Within rMS-RPBEl, a sheet of NiRe2O8 (P-3m1) (1 layer) is found to have a VBM depth below vacuum of 7.9 eV.

The (010) surface of Pb3SnSe4 (C2/m) (10.7 Å film) was studied in r2SCAN, where its VBM depth below vacuum equals 4.4 eV.

A 2D form of GaInSSe (P3m1) (4-layer) was studied in HISS (remark: doubtful), where its VBM depth below vacuum equals 6.4 eV.

A sheet of SbAsTe3 (Pnma) (2 layers) was studied in HSE06+D3, where its VBM depth below vacuum equals 5.0 eV.

Within r2SCAN+rVV10, the (11-20) surface of RbCoBiCl6 (P312) (13.4 Å film) is found to have a VBM depth below vacuum of 6.1 eV.

Within HSE06, the neutral point defect V_O (2-fold site) in a sheet of cupric sulfate (CuSO₄) (supercell size: 24 atoms) (remark: doubtful) is found to have a VBM depth below vacuum of 8.7 eV.

Within BEEF-vdW, the (11-20) surface of Cd4SnS3Te2 (R3m) (4.1 Å film) is found to have a VBM depth below vacuum of 5.6 eV.

The (101̄0) surface plane of BaSbTl (P6₃mc) (film thickness 16.7 Å) was studied in WC, where its VBM depth below vacuum equals 2.9 eV.

The (101̄0) surface plane of I₃K₂Rb (P3̄m1) (film thickness 13.1 Å) was studied in HSE03, where its VBM depth below vacuum equals 5.2 eV.

Within r2SCAN+D3(BJ)-ATM, the (010) surface plane of AsIn₅Sb₄ (Cm) (film thickness 6.8 Å) is found to have a VBM depth below vacuum of 4.9 eV.

A 2D form of BrIS₂Sc₂ (Pmm2) (2-layer) was studied in LDA (remark: doubtful), where its VBM depth below vacuum equals 6.2 eV.

Within PBEsol, the (010) surface of FeSeS (P21/c) (8.3 Å film) is found to have a VBM depth below vacuum of 4.7 eV.

The (100) surface plane of FrLiPo₂Zn (I4̄m2) (film thickness 6.8 Å) was studied in PBEsol, where its VBM depth below vacuum equals 3.9 eV.

The (101̄0) surface plane of AcNaPo₂ (R3̄m) (film thickness 8.3 Å) was studied in r2SCAN, where its VBM depth below vacuum equals 4.5 eV.

The (100) surface plane of AlAsB₂P₂ (I4̄m2) (film thickness 3.4 Å) was studied in PBEsol+D3(BJ), where its VBM depth below vacuum equals 5.0 eV.

The (010) surface of Ca2CrSbO6 (P21/c) (11.0 Å film) was studied in HSE06, where its VBM depth below vacuum equals 6.1 eV.